Calculated properties

With r²SCAN, we obtain for rhodium(III) oxide(II) (temp. 600 K) a frequency below which heat is carried (50%) of 112 cm-1 and a frequency below which heat is carried (90%) of 216 cm-1.

Calculations on rhombohedral Cu3TaTe3S in R3m (temp. 300 K) with r2SCAN+rVV10 yield a frequency below which heat is carried in 100 nm grains (50%) of 43 cm-1 and a frequency below which heat is carried in 100 nm grains (90%) of 66 cm-1.